| Formula | Symmetry | Case | Method | Result |
|---|---|---|---|---|
| BiGeScTe4 | - | atomically thin sheet, +1.5% biaxial strain in its plane | hybrid DFT (HSE06) | mean distance to the nearest neighbour 2.967 Å; height between the outermost atoms 10.47 Å; shortest distance from Te to its first shell of neighbours 2.862 Å; longest distance from Te to its first shell of neighbours 3.264 Å |
| GdCu2Al3 | P6/mmm | - | DFT (PBEsol) | magnetic moment 1.17 μB/atom |